DFT results

Crystal, Symmetry, Case, Theory, Remark, Result
baddeleyite-type hafnium dioxide, -, Lu-for-Hf substitution next to a La-for-Hf substitution, HSE06, -, net spin magnetic moment m_s at defect charge -2 0 Bohr magnetons
monoclinic zirconium oxide, "P21/c, #14", Si-for-Zr substitution next to a Si-for-Zr substitution, HSE06, -, net spin magnetic moment m_s at defect charge +1 1 Bohr magnetons; net spin magnetic moment m_s at defect charge 0 0 Bohr magnetons
wurtzite gallium mononitride, -, F at an interstitial site next to a Ca-for-Ga substitution, HSE06, Ca_Ga–F_i(+1) can rearrange into a lower defect; Ca_Ga–F_i can rearrange into a lower defect; another spin is within 0.1 eV, net spin magnetic moment m_s at defect charge +1 1 Bohr magnetons
β-carborundum, -, vacancy on the Si sublattice next to a P-for-Si substitution, HSE06, P_Si–v_Si can rearrange into a lower defect; another spin is within 0.1 eV, net spin magnetic moment m_s at defect charge 0 3 Bohr magnetons
ordered Hf0.5Zr0.5O2, "Pc, #7", "Mg-for-Hf substitution next to a La-for-Hf substitution, ordered alloy phase", HSE06, -, net spin magnetic moment m_s at defect charge 0 1 Bohr magnetons; net spin magnetic moment m_s at defect charge -1 0 Bohr magnetons; net spin magnetic moment m_s at defect charge -3 0 Bohr magnetons
alpha-quartz SiO2, P3221, Mg on Si's site, HSE06, the host may rearrange around Mg_Si(+1); a lower state of Mg_Si(+1) may be missing, net spin magnetic moment m_s at defect charge +1 1 Bohr magnetons
alpha-aluminium oxide, "R-3c, #167", H at an interstitial site next to an Y-for-Al substitution, HSE06, -, net spin magnetic moment m_s at defect charge -1 0 Bohr magnetons
diamond cubic elemental silicon, -, substitutional Sn next to substitutional Sb, HSE06, -, net spin magnetic moment m_s at defect charge +1 0 Bohr magnetons
bixbyite scandium(III) oxide, -, vacancy on the Sc sublattice, HSE06, -, net spin magnetic moment m_s at defect charge 0 1 Bohr magnetons; net spin magnetic moment m_s at defect charge -3 0 Bohr magnetons